DFT results

As4SO3 [No. 1] by HSE06+D3(BJ) (remark: doubtful: it includes the strain energy of another functional's geometry) => E_mix (ref. AsS and AsO, both C2/m) 29.19 meV atom⁻¹